Simulation summary

1. aramayoite (Ag3BiSb2S6): DFT (r2SCAN) mean Bader charge (Ag) 0.46 e, mean Bader charge (Bi) 1.34 e, mean Bader charge (Sb) 1.22 e, mean Bader charge (S) -0.86 e
2. LaAgZnGe2 in I-4m2: DFT (r2SCAN) mean Bader charge (La) 1.52 e, mean Bader charge (Ag) -0.34 e, mean Bader charge (Zn) 0.17 e, mean Bader charge (Ge) -0.67 e
3. Sr7Ru6O21 in R3: DFT (r2SCAN) mean Bader charge (Sr) 1.64 e, mean Bader charge (Ru) 2.00 e, mean Bader charge (O) -1.12 e
4. YMg30CoO32 in P4/mmm: r²SCAN+U mean Bader charge (Y) 2.12 e, mean Bader charge (Mg) 1.74 e, mean Bader charge (Co) 0.68 e, mean Bader charge (O) -1.72 e
5. Gd3NbO7 in Pc: DFT (r2SCAN) mean Bader charge (Gd) 2.14 e, mean Bader charge (Nb) 2.83 e, mean Bader charge (O) -1.32 e
6. RhSbO4 in Imma: DFT (r2SCAN) mean Bader charge (Rh) 1.37 e, mean Bader charge (Sb) 2.88 e, mean Bader charge (O) -1.06 e
7. C14H12F3NO4 in P-1: r²SCAN+rVV10 mean Bader charge (C) 0.51 e, mean Bader charge (H) 0.06 e, mean Bader charge (O) -1.16 e, mean Bader charge (N) -1.21 e, mean Bader charge (F) -0.67 e
8. Ti5Si3C in P63/mcm: DFT (r2SCAN) mean Bader charge (Ti) 1.33 e, mean Bader charge (Si) -1.63 e, mean Bader charge (C) -1.77 e
9. Mg2Ir2Zn in Immm: DFT (r2SCAN) mean Bader charge (Mg) 1.61 e, mean Bader charge (Ir) -1.72 e, mean Bader charge (Zn) 0.22 e
10. IrPtGa2 in P4/mmm: DFT (r2SCAN) mean Bader charge (Ir) -0.79 e, mean Bader charge (Pt) -0.86 e, mean Bader charge (Ga) 0.83 e
11. Y3PdZn8 in R3m: DFT (r2SCAN) mean Bader charge (Y) 1.52 e, mean Bader charge (Pd) -0.75 e, mean Bader charge (Zn) -0.48 e
12. KAg5S3 in P-62c: DFT (r2SCAN) mean Bader charge (K) 0.83 e, mean Bader charge (Ag) 0.31 e, mean Bader charge (S) -0.79 e
13. Ba4PdP2 in I-42d: r²SCAN+rVV10 mean Bader charge (Ba) 1.25 e, mean Bader charge (Pd) -1.31 e, mean Bader charge (P) -1.84 e
14. LuAu4 in I4/m: DFT (r2SCAN) mean Bader charge (Lu) 1.81 e, mean Bader charge (Au) -0.45 e
15. VAlB in Cmcm: DFT (r2SCAN) mean Bader charge (V) 0.84 e, mean Bader charge (Al) 0.52 e, mean Bader charge (B) -1.36 e
16. Y7Sn3C2 in I4/mmm: DFT (r2SCAN) mean Bader charge (Y) 1.62 e, mean Bader charge (Sn) -2.23 e, mean Bader charge (C) -2.34 e
17. TaNbIr2 in P4/mmm: DFT (r2SCAN) mean Bader charge (Ta) 1.32 e, mean Bader charge (Nb) 1.22 e, mean Bader charge (Ir) -1.27 e
18. BaLaPt2As2 in P-3m1: DFT (r2SCAN) mean Bader charge (Ba) 1.34 e, mean Bader charge (La) 1.73 e, mean Bader charge (Pt) -0.93 e, mean Bader charge (As) -0.61 e
19. C9H20ClO3PV in P-1: r²SCAN+rVV10 mean Bader charge (V) 2.03 e, mean Bader charge (H) 0.04 e, mean Bader charge (C) -0.16 e, mean Bader charge (P) 2.90 e, mean Bader charge (O) -1.17 e, mean Bader charge (Cl) -0.67 e
20. Mn5VO12 in C2/m: r²SCAN+U+rVV10 mean Bader charge (Mn) 1.99 e, mean Bader charge (V) 2.22 e, mean Bader charge (O) -1.01 e
21. C8H8ClIO in P21/c: r²SCAN+rVV10 mean Bader charge (C) 0.04 e, mean Bader charge (H) 0.14 e, mean Bader charge (O) -1.21 e, mean Bader charge (I) 0.01 e, mean Bader charge (Cl) -0.27 e
22. PuHfF7 in P21: r²SCAN+U mean Bader charge (Pu) 2.42 e, mean Bader charge (Hf) 2.93 e, mean Bader charge (F) -0.76 e
23. Eu2Tl3In in P3m1: DFT (r2SCAN) mean Bader charge (Eu) 1.23 e, mean Bader charge (Tl) -0.69 e, mean Bader charge (In) -0.39 e
24. Ca2Ir2Al in Immm: DFT (r2SCAN) mean Bader charge (Ca) 1.35 e, mean Bader charge (Ir) -2.17 e, mean Bader charge (Al) 1.64 e
25. TaCoAl5 in P4/mmm: DFT (r2SCAN) mean Bader charge (Ta) -0.66 e, mean Bader charge (Co) -3.92 e, mean Bader charge (Al) 0.92 e
26. SrAg(HF2)F4 in P-1: DFT (r2SCAN) mean Bader charge (Ag) 1.53 e, mean Bader charge (Sr) 1.77 e, mean Bader charge (H) 0.74 e, mean Bader charge (F) -0.67 e
27. Ce2SnAt2 in R-3m: r²SCAN+rVV10 mean Bader charge (Ce) 1.54 e, mean Bader charge (Sn) -1.78 e, mean Bader charge (At) -0.65 e
28. La2AuZn3Al4 in P-4m2: DFT (r2SCAN) mean Bader charge (La) 1.45 e, mean Bader charge (Au) -2.21 e, mean Bader charge (Zn) -1.30 e, mean Bader charge (Al) 0.80 e
29. Cr2Mn4Zn3C3 in C2/c: DFT (r2SCAN) mean Bader charge (Cr) 0.99 e, mean Bader charge (Mn) 0.78 e, mean Bader charge (Zn) -0.25 e, mean Bader charge (C) -1.45 e
30. K2B2S7 in C2/c: DFT (r2SCAN) mean Bader charge (K) 0.85 e, mean Bader charge (B) 1.66 e, mean Bader charge (S) -0.72 e
31. Ba7SbS5 in Cmcm: r²SCAN+rVV10 mean Bader charge (Ba) 1.35 e, mean Bader charge (Sb) -1.90 e, mean Bader charge (S) -1.48 e
32. Rb2AgCdCl5 in Cmc21: r²SCAN+rVV10 mean Bader charge (Rb) 0.86 e, mean Bader charge (Ag) 0.55 e, mean Bader charge (Cd) 1.22 e, mean Bader charge (Cl) -0.70 e